Compound & Space group & System & Method & Remark & Result \\
\hline
Mg2Zn8Se2TeS7 & #6 & - & HSE06 hybrid DFT & - & directionally averaged hole effective mass (harmonic mean) 0.400 m0 \\
Mg3Al2SiO8 & #8 & - & r2SCAN meta-GGA & - & directionally averaged hole effective mass (harmonic mean) 3.453 m0 \\
Na2H2Cl3F & Pm & - & GGA-PBEsol & doubtful & directionally averaged hole effective mass (harmonic mean) 2.465 m0 \\
BaSeAs2O8 & #12 & - & HSE06 hybrid DFT & doubtful & directionally averaged hole effective mass (harmonic mean) 1.789 m0 \\
Re2SSe3 & #2 & - & rVV10 & - & directionally averaged hole effective mass (harmonic mean) 1.026 m0; G_Hill 31.01 GPa; Young's modulus E in the Hill approximation 78.05 GPa; Poisson's ratio (Voigt–Reuss–Hill average) 0.259 \\
Ca4Al3GaAs4O4 & #8 & - & r2SCAN meta-GGA & - & directionally averaged hole effective mass (harmonic mean) 0.305 m0; mixing enthalpy with respect to P63mc CaAlAsO and P63mc CaGaAsO 0.838 meV atom⁻¹ \\
SbSeCl & #12 & 2D sheet, 2 ML & r2SCAN+D3(BJ)-ATM & - & directionally averaged hole effective mass (harmonic mean) 0.657 m0 \\
Ra2AsI & #166 & - & r2SCAN meta-GGA & doubtful & directionally averaged hole effective mass (harmonic mean) 1.426 m0 \\
CsKAl2Te4 & #5 & - & r2SCAN meta-GGA & - & directionally averaged hole effective mass (harmonic mean) 0.853 m0; G_Hill 5.06 GPa; Young's modulus E in the Hill approximation 13.31 GPa; Poisson's ratio (Voigt–Reuss–Hill average) 0.317; aggregate compressional wave velocity V_P 2.221 km/s; shear sound speed (polycrystalline) 1.151 km/s \\
U2S3OCl4 & #160 & - & MS2 & doubtful & directionally averaged hole effective mass (harmonic mean) 4.255 m0 \\
Ba5CaAs6 & Amm2 & - & r2SCAN meta-GGA & - & directionally averaged hole effective mass (harmonic mean) 0.861 m0; mixing enthalpy with respect to P-62m CaAs and P-62m BaAs 13.09 meV atom⁻¹ \\
Cu2HfSSe2 & #12 & - & r2SCAN+D3(BJ) & - & directionally averaged hole effective mass (harmonic mean) 0.849 m0 \\
RbLuO2 & #194 & - & BEEF-vdW & - & directionally averaged hole effective mass (harmonic mean) 1.280 m0 \\
KRb3Al4As4O2 & #1 & - & HSE06 hybrid DFT & doubtful & directionally averaged hole effective mass (harmonic mean) 0.465 m0 \\
BaMgAsH & #129 & - & DFT-LDA & - & directionally averaged hole effective mass (harmonic mean) 0.371 m0; G_Hill 27.04 GPa; Young's modulus E in the Hill approximation 66.64 GPa; second-order elastic constant C11 102.1 GPa; second-order elastic constant C12 17.56 GPa \\
Cu2SnCl6 & #146 & 2D sheet, 2 ML & r2SCAN+D3(BJ) & - & directionally averaged hole effective mass (harmonic mean) 1.760 m0 \\
Zn3Si2GeP6 & #5 & - & r2SCAN meta-GGA & - & directionally averaged hole effective mass (harmonic mean) 0.267 m0; G_Hill 57.51 GPa; Young's modulus E in the Hill approximation 142.5 GPa; mixing enthalpy with respect to P-4m2 ZnGeP2 and P-4m2 ZnSiP2 -0.539 meV atom⁻¹; Poisson's ratio (Voigt–Reuss–Hill average) 0.239; aggregate compressional wave velocity V_P 6.750 km/s \\
YRhZn3Cd & #160 & - & r2SCAN meta-GGA & doubtful: the gap is so narrow that the bands may be inverted & directionally averaged hole effective mass (harmonic mean) 0.130 m0 \\
ZnSnS3 & #148 & - & r2SCAN+D3(BJ) & - & directionally averaged hole effective mass (harmonic mean) 0.540 m0 \\
AgBO2 & C2/c & - & r2SCAN meta-GGA & - & directionally averaged hole effective mass (harmonic mean) 1.871 m0 \\
Ir2Sb2TeS & #4 & - & HSE06 hybrid DFT & - & directionally averaged hole effective mass (harmonic mean) 0.296 m0; mixing enthalpy with respect to P213 IrSbTe and P213 IrSbS 69.98 meV atom⁻¹ \\
Rb3K2LiBi2 & #166 & - & mBEEF & - & directionally averaged hole effective mass (harmonic mean) 1.122 m0 \\
Y2VAsO8 & #82 & - & GGA-PBEsol & doubtful & directionally averaged hole effective mass (harmonic mean) 2.304 m0 \\
Ge3S2I2 & C2/m & - & rVV10 & - & directionally averaged hole effective mass (harmonic mean) 0.262 m0 \\